rev-vdW-DF2 run on Ga2BAs3 (space group P3m1), neutral B vacancy, 24-atom cell, from the pure elements (remark: doubtful: it includes the strain energy of another functional's geometry) finished: defect formation energy = 0.18 eV
GGA-PBE run on WRuIr2O8 (space group Cmmm), neutral Ir vacancy, 24-atom cell, from the pure elements finished: defect formation energy = 0.53 eV
PET-OMat-S+D3(BJ) (machine-learned potential) run on Al3Ga2InN6 (space group Cm), neutral vacant Al site (Va_Al) (site 3 of 3), 36-atom cell, from the pure elements finished: defect formation energy = 9.52 eV
GGA-PBEsol run on Al3InC3 (space group P-6m2), neutral vacant C site (Va_C) (4-fold site), 28-atom cell, from the pure elements finished: defect formation energy = -1.28 eV
r²SCAN run on spinel Al2MgS4, neutral Al on the Mg site (Al_Mg), 28-atom cell, from the pure elements finished: defect formation energy = 2.22 eV
PET-MAD-S 1.6 (machine-learned potential) run on TaWS3Se (space group P3m1), neutral vacant W site (Va_W), 24-atom cell, from the pure elements (remark: doubtful: it includes the strain energy of another functional's geometry) finished: defect formation energy = 4.66 eV
GGA-PBE run on IrRb2F6 (space group P-3m1), neutral vacant F site (Va_F), 27-atom cell, from the pure elements finished: defect formation energy = 3.83 eV
r²SCAN run on Mo2PbCaO8 (space group I-4), neutral interstitial Cu atom (Cu_i), 24-atom cell, from the pure elements finished: defect formation energy = 3.14 eV
r²SCAN run on FeLiP (space group P4/nmm), neutral vacant Li site (Va_Li), 24-atom cell, from the pure elements finished: defect formation energy = 1.68 eV
PET-MAD-S 1.6 (machine-learned potential) run on Zn3S2Se (space group P3m1), neutral vacant Se site (Va_Se) (site 1 of 2), 36-atom cell, from the pure elements finished: defect formation energy = 3.75 eV
r²SCAN run on TaNbSe2Te2 (space group P-6m2), neutral Te vacancy, 24-atom cell, from the pure elements (remark: doubtful: it includes the strain energy of another functional's geometry) finished: defect formation energy = 1.61 eV
MACE-MPA-0 (machine-learned potential) run on Al2B3N5 (space group R3m), neutral B vacancy (site 3 of 3), 40-atom cell, from the pure elements finished: defect formation energy = 5.11 eV
GGA-PBEsol run on AlGa3P3As (space group P3m1), neutral vacant Ga site (Va_Ga) (next to 3 As and 1 P), 32-atom cell, from the pure elements (remark: doubtful) finished: defect formation energy = 3.15 eV
GGA-PBE run on In4GaAs5 (space group Cm), neutral O interstitial, 30-atom cell, from the pure elements finished: defect formation energy = -0.95 eV
GGA-PBEsol run on AlScGa4As6 (space group Cm), neutral vacant As site (Va_As) (site 4 of 6), 36-atom cell, from the pure elements (remark: doubtful: it includes the strain energy of another functional's geometry) finished: defect formation energy = 2.69 eV
LDA run on NaBS2 (space group P21/c), neutral vacant Na site (Va_Na), 32-atom cell, from the pure elements (remark: doubtful: it includes the strain energy of another functional's geometry) finished: defect formation energy = 3.45 eV
optB86b-vdW run on MoTaS4 (space group P-6m2), neutral S on the Mo site (S_Mo), 24-atom cell, from the pure elements (remark: doubtful: it includes the strain energy of another functional's geometry) finished: defect formation energy = 5.46 eV
GGA-PBE run on BaSrGe2O6 (space group P4/mmm), neutral Sr-on-Ba antisite, 40-atom cell, from the pure elements (remark: doubtful: it includes the strain energy of another functional's geometry) finished: defect formation energy = -0.63 eV
MACE-MPA-0 (machine-learned potential) run on AlGaCu2O4 (space group P-3m1), neutral vacant O site (Va_O) (next to 3 Al and 1 Cu), 32-atom cell, from the pure elements finished: defect formation energy = 5.89 eV
PET-OMat-S (machine-learned potential) run on AlCuAg (space group P3m1), neutral Ag on the Al site (Ag_Al), 27-atom cell, from the pure elements finished: defect formation energy = 0.17 eV
MACE-MPA-0 (machine-learned potential) run on CaF2-type NiSi2, neutral Ni on the Si site (Ni_Si), 24-atom cell, Ni-rich finished: defect formation energy = -0.99 eV
PET-OMat-S (machine-learned potential) run on Ge2SiN4 (space group I-42d), neutral Ge vacancy, 28-atom cell, from the pure elements finished: defect formation energy = 7.84 eV
r²SCAN run on rutile-type CoF2, neutral interstitial Li atom (Li_i), under -1.6% of biaxial strain in the (001) plane, 24-atom cell, F-rich (remark: doubtful: it includes the strain energy of another functional's geometry) finished: defect formation energy = -0.54 eV
GGA-PBE run on TaAlO4 (space group Pbcn), neutral vacant O site (Va_O) (next to 1 Al and 2 Ta), 48-atom cell, from the pure elements (remark: doubtful: it includes the strain energy of another functional's geometry) finished: defect formation energy = 6.37 eV
SevenNet-l3i5+D3(BJ) (machine-learned potential) run on NbTaK2O6 (space group P4/mmm), neutral vacant K site (Va_K), 30-atom cell, from the pure elements finished: defect formation energy = 4.56 eV
LDA run on MgAlB4 (space group Immm), neutral Mg vacancy, 24-atom cell, from the pure elements (remark: doubtful: it includes the strain energy of another functional's geometry) finished: defect formation energy = 2.39 eV
GGA-PBEsol run on Ba3SrSi8 (space group R32), neutral Ba interstitial, 24-atom cell, from the pure elements finished: defect formation energy = 3.52 eV
LDA run on PbMgNa2 (space group P63/mmc), neutral native Pb interstitial (Pb_i), 32-atom cell, from the pure elements (remark: doubtful: it includes the strain energy of another functional's geometry) finished: defect formation energy = 0.39 eV
GGA-PBEsol run on spinel Ni3S4, neutral vacant Ni site (Va_Ni) (6-fold site), 28-atom cell, Ni-rich finished: defect formation energy = 2.44 eV
MACE-MPA-0 (machine-learned potential) run on delta′-NbN, neutral vacant N site (Va_N), 36-atom cell, N-rich finished: defect formation energy = 1.86 eV
GGA-PBE run on TiSiO4 (space group I-4m2), neutral Si on the Ti site (Si_Ti), under -1.5% of biaxial strain in the (001) plane (on the ordered crystal's own axes), 24-atom cell, from the pure elements finished: defect formation energy = 1.09 eV
PBE+D3(BJ) run on IrRuBr6 (space group P-31m), neutral native Br interstitial (Br_i), 24-atom cell, from the pure elements finished: defect formation energy = 1.59 eV